When La$_3$Pd$_3$Si (C2/m, monoclinic) is calculated with r2SCAN meta-GGA, the resistivity times mean free path along worst axis is 36.5 ×10⁻¹⁶ Ω m². We ran r2SCAN meta-GGA on La$_5$RhZn$_4$ (P4/mmm, tetragonal) and found that its resistivity times mean free path along worst axis is 29.5 ×10⁻¹⁶ Ω m². We ran r2SCAN meta-GGA on Y2CuGe3 (Pmm2) and found that its resistivity times mean free path along worst axis is 24.2 ×10⁻¹⁶ Ω m². We ran r2SCAN meta-GGA on Ca$_5$Ag$_3$ (I4/mcm, tetragonal) and found that its resistivity times mean free path along worst axis is 24.7 ×10⁻¹⁶ Ω m². When Ag$_2$PtO$_4$ (C2/m, monoclinic) is calculated with r2SCAN meta-GGA, the resistivity times mean free path along worst axis is 196 ×10⁻¹⁶ Ω m² and the spin polarisation of current is -99 %. When Mn (Cmcm, orthorhombic) is calculated with r2SCAN meta-GGA, the resistivity times mean free path along worst axis is 15.2 ×10⁻¹⁶ Ω m². We ran r2SCAN meta-GGA on Ta$_4$Ir$_5$Zn (P4/mmm, tetragonal) and found that its resistivity times mean free path along worst axis is 12.3 ×10⁻¹⁶ Ω m². When IrPt$_5$Zn$_6$ (P2/m, monoclinic) is calculated with r2SCAN meta-GGA, the resistivity times mean free path along worst axis is 13.9 ×10⁻¹⁶ Ω m². We ran r2SCAN meta-GGA on Sc$_3$Ru (Cmcm, orthorhombic) and found that its resistivity times mean free path along worst axis is 32.6 ×10⁻¹⁶ Ω m². We ran r2SCAN meta-GGA on CaPd2SiAs (I4mm) and found that its resistivity times mean free path along worst axis is 18.3 ×10⁻¹⁶ Ω m². When MnRh5S (P4/mmm) is calculated with r2SCAN meta-GGA, the resistivity times mean free path along worst axis is 10.5 ×10⁻¹⁶ Ω m² and the spin polarisation of current is -9 %. We ran r2SCAN meta-GGA on Nb2Pd9Au (P4/mmm) and found that its resistivity times mean free path along worst axis is 64.2 ×10⁻¹⁶ Ω m².